DFT results

formula, case, functional, remark, optical effective mass along c (undoped host with as many electrons in rigid bands) [m_e], optical effective mass perpendicular to c (undoped host with as many electrons in rigid bands) [m_e]
ZnO (P63mc) with B on 6.25% of the Zn sites (2.6×10²¹ cm⁻³), "periodic array of neutral dopants, at the undoped r2SCAN lattice, no spin-orbit coupling", HSE06 on r²SCAN geometries, this method missed its lab check, 0.538, 0.557
InGaZnO4 (space group R3m) doped with 3.1×10²¹ cm⁻³ Ti on 25% of the In sites, "periodically doped crystal, Ga and Zn segregated by layer, neutral dopants, cell held at the pristine r2SCAN size and shape, no spin-orbit interaction", TASK on r²SCAN geometries, "the same calculation in HSE06 missed its lab check; dopant states pin the Fermi level, so the carrier count is an estimate", 0.325, 0.324
InGaZnO4 (R3m) doped with titanium to 4.9×10²⁰ atoms/cm³ (4% of the gallium sites), "periodically doped crystal, Ga and Zn segregated by layer, neutral dopants, cell held at the pristine r2SCAN size and shape, no spin-orbit interaction", TASK on r²SCAN geometries, the same calculation in HSE06 missed its lab check, 0.376, 0.366
InGaZnO4 (space group R3m) doped with 1.4×10²¹ cm⁻³ Zr on 11.1% of the Zn sites, "periodically doped crystal, Ga and Zn segregated by layer, neutral dopants, cell held at the pristine r2SCAN size and shape, no spin-orbit interaction", DFT-r2SCAN, the same calculation in HSE06 missed its lab check, 1.01, 0.540